Crystal, System, Method, Remark, Result
hydrogenated amorphous silicon carbonitride (SiCN:H) with 21% H (modelled as Si46N32C26H28), "reaction Si-H + H2 → Si-H + H2 of one molecule with one Si-H bond, at one 1.49 Å bond picked as typical, with the attacked Si bonded to 1 H, 1 N and 2 C, and the leaving H to 1 Si", r²SCAN+rVV10, the glass is a bond-switching model; this glass's gap and easiest reactions may be those of defects, zero-point correction to the energy of the molecule beside the bond before it reacts (relative to the free gas and the empty glass) 0.11 eV
amorphous GeS2, "reaction S-S + HCl → S-Cl + H-S of one molecule with one S-S bond, at one 2.06 Å bond picked for a low transition state, with the attacked S bonded to 1 S and 1 Ge, and the leaving S to 2 S at an angle of 107° to the bond", r²SCAN+rVV10, a learned potential made the glass, zero-point correction to the energy of the molecule beside the bond before it reacts (relative to the free gas and the empty glass) 0.04 eV; zero-point correction to the reaction energy (from the free gas and the empty glass) 0.07 eV
amorphous HfAl2O5, "reaction Al-O + H2 → Al-H + H-O of one molecule with one Al-O bond, at one 1.66 Å bond picked for a low transition state, with the attacked Al bonded to 4 O, and the leaving O to 2 Al at an angle of 139° to the bond", r²SCAN+rVV10, a learned potential made the glass; other bonds change too, zero-point correction to the energy of the molecule beside the bond before it reacts (relative to the free gas and the empty glass) 0.17 eV
CaMgSi2O6 in the amorphous state, "reaction Ca-O + H2 → Ca-H + H-O of one molecule with one Ca-O bond, at one 2.36 Å bond picked as typical, with the attacked Ca bonded to 6 O, and the leaving O to 1 Si, 1 Mg and 1 Ca at angles of 104° and 129° to the bond", r²SCAN+rVV10, a learned potential made the glass, zero-point correction to the energy of the molecule beside the bond before it reacts (relative to the free gas and the empty glass) 0.14 eV
Ga2O3 in the amorphous state, "reaction Ga-O + H2S → Ga-SH + H-O of one molecule with one Ga-O bond, at one 2.01 Å bond picked as typical, with the attacked Ga bonded to 6 O, and the leaving O to 3 Ga at angles of 107° and 131° to the bond", r²SCAN+rVV10, a learned potential made the glass; other bonds change too, zero-point correction to the energy of the molecule beside the bond before it reacts (relative to the free gas and the empty glass) 0.13 eV; zero-point correction to the transition-state energy (relative to the free gas and the empty glass) 0.08 eV; zero-point correction to the reaction energy (from the free gas and the empty glass) 0.19 eV
standard-density a-SiO2 network prepared by the bond-switch technique, "reaction Si-O + HCl → Si-Cl + H-O of one molecule with one Si-O bond, at one 1.62 Å bond picked as typical, with the attacked Si bonded to 4 O, and the leaving O to 2 Si at an angle of 127° to the bond", r²SCAN+rVV10, the glass is a bond-switching model, zero-point correction to the energy of the molecule beside the bond before it reacts (relative to the free gas and the empty glass) 0.06 eV; zero-point correction to the reaction energy (from the free gas and the empty glass) 0.13 eV
"a-SiOCN (11 at.% H, Si40O40N18C10H14 supercell)", "reaction Si-N + CH3OH → Si-OCH3 + H-N of one molecule with one Si-N bond, at one 1.72 Å bond picked for a low transition state, with the attacked Si bonded to 1 O and 3 N, and the leaving N to 1 H and 2 Si at angles of 116° and 116° to the bond", r²SCAN+rVV10, the glass is a bond-switching model, zero-point correction to the energy of the molecule beside the bond before it reacts (relative to the free gas and the empty glass) 0.07 eV
porous OSG (SiCOH) network of composition Si27C18O45H54 with three Si atoms for every two methyl groups, "reaction Si-CH3 + CH3OH → Si-OCH3 + CH4 of one molecule with one Si-CH3 bond, at one 1.84 Å bond picked for a low transition state, with the attacked Si bonded to 3 O and 1 C, and the leaving C to 3 H and 1 Si at angles of 111°, 111° and 112° to the bond", r²SCAN+rVV10, the glass is a bond-switching model, "zero-point correction to the energy of the molecule beside the bond before it reacts (relative to the free gas and the empty glass) 0.04 eV; zero-point correction to the transition-state energy (relative to the free gas and the empty glass) -0.08 eV; zero-point correction to the reaction energy (from the free gas and the empty glass, with the by-product removed to the gas) -0.01 eV"
amorphous Na2Si2O5, "reaction Si-O + HF → Si-F + H-O of one molecule with one Si-O bond, at one 1.61 Å bond picked as typical, with the attacked Si bonded to 4 O, and the leaving O to 2 Si at an angle of 162° to the bond", r²SCAN+rVV10, a learned potential made the glass; other bonds change too, zero-point correction to the energy of the molecule beside the bond before it reacts (relative to the free gas and the empty glass) 0.09 eV; zero-point correction to the reaction energy (from the free gas and the empty glass) 0.12 eV
Si2N2O in the amorphous state, "reaction Si-N + CH3OH → Si-OCH3 + H-N of one molecule with one Si-N bond, at one 1.73 Å bond picked for a low transition state, with the attacked Si bonded to 1 O and 3 N, and the leaving N to 3 Si at angles of 93° and 156° to the bond", r²SCAN+rVV10, a learned potential made the glass; other bonds change too, zero-point correction to the energy of the molecule beside the bond before it reacts (relative to the free gas and the empty glass) 0.14 eV
GeSe in the amorphous state, "reaction Ge-Se + NH3 → Ge-NH2 + H-Se of one molecule with one Ge-Se bond, at one 2.43 Å bond picked for a low transition state, with the attacked Ge bonded to 2 Se and 2 Ge, and the leaving Se to 2 Ge at an angle of 94° to the bond", r²SCAN+rVV10, a learned potential made the glass, zero-point correction to the energy of the molecule beside the bond before it reacts (relative to the free gas and the empty glass) 0.09 eV
hybrid organosilica glass (SiCOH) with CH2 substituted for one in four bridging oxygens (simulation cell Si32C16O48H32), "reaction Si-C + H2S → Si-SH + H-C of one molecule with one Si-C bond, at one 1.85 Å bond picked for a low transition state, with the attacked Si bonded to 2 O and 2 C, and the leaving C to 2 H and 2 Si at angles of 106°, 111° and 114° to the bond", r²SCAN+rVV10, the glass is a bond-switching model, zero-point correction to the energy of the molecule beside the bond before it reacts (relative to the free gas and the empty glass) 0.06 eV; zero-point correction to the transition-state energy (relative to the free gas and the empty glass) 0.01 eV; zero-point correction to the reaction energy (from the free gas and the empty glass) 0.15 eV
amorphous InGaZnO4, "reaction Zn-O + H2 → Zn-H + H-O of one molecule with one Zn-O bond, at one 2.06 Å bond picked as typical, with the attacked Zn bonded to 5 O, and the leaving O to 2 Zn and 2 In at angles of 84°, 115° and 138° to the bond", r²SCAN+rVV10, a learned potential made the glass, zero-point correction to the energy of the molecule beside the bond before it reacts (relative to the free gas and the empty glass) 0.17 eV